Simulation summary

GFN1-xTB (tight binding) run on Ga5As4Sb in No. 160 (remark: without LO-TO splitting) finished: maximum zone-center phonon frequency (no LO-TO splitting) = 244 cm⁻¹
DD-PBE0 run on AlInBP3 in No. 8, -1.2% [010] uniaxial strain finished: calculated band gap Eg = 1.0 eV
GGA-PBEsol run on LaMg6Al2 in P4/mmm finished: formation energy = -0.1 eV/atom
r²SCAN run on PbCuPtMg in No. 216 finished: average DOS within approximately ±0.2 eV of the Fermi level = 0.269 states/eV per atom, average vF = 8.936 10⁵ m/s
LDA run on NaCl-type BaO, +2.4% (001) biaxial strain finished: lowest zone-center optical phonon frequency (negative if imaginary) = -43.75 cm⁻¹, ⟨ε∞⟩ = 4.274, long-wavelength refractive index n∞ averaged over polarisation directions = 2.067, birefringence Δn (ne − no) = 0.026 [experiment: unstrained BaO (Fm-3m): electronic permittivity = 3.9 (from n squared); unstrained BaO (rock-salt, Fm-3m): refractive index = 1.98 (at 589 nm)]
rVV10 run on Al4SeS3Cl4 in No. 156 finished: bulk elastic modulus = 28 GPa
MACE-MPA-0 (machine-learned potential) run on Hf4P in No. 221 finished: G_VRH = 55.97 GPa, Young's modulus (Voigt–Reuss–Hill average) = 148.2 GPa, elastic stiffness c11 = 282.4 GPa, elastic stiffness c12 = 69.69 GPa, elastic stiffness c44 = 35.33 GPa, ν (Hill average) = 0.324
PET-MAD-S 1.6 (machine-learned potential) run on InHgPS in No. 160 finished: bulk elastic modulus = 60 GPa
PET-OMat-S (machine-learned potential) run on InZn2Hf3 in No. 123, +1% [001] uniaxial strain (remark: without LO-TO splitting) finished: maximum zone-center phonon frequency (no LO-TO splitting) = 176 cm⁻¹
sX-LDA run on RhAcH6 in No. 166, -3% (0001) biaxial strain finished: volume = 9 A^3/atom
GGA-PBEsol run on BiGaCdTe2Se2 in No. 5 finished: average DOS within approximately ±0.4 eV of the Fermi level = 0.285 states/eV per atom, G_VRH = 11.02 GPa, Young's modulus (Voigt–Reuss–Hill average) = 29.87 GPa, highest Γ-point phonon frequency of the simulation cell = 189.2 cm⁻¹, ν (Hill average) = 0.355, polycrystalline longitudinal sound velocity = 2.653 km/s
HSE06+D3(BJ) run on Mo2ZrO8 in No. 12 finished: lowest zone-center optical phonon frequency (negative if imaginary) = 58.98 cm⁻¹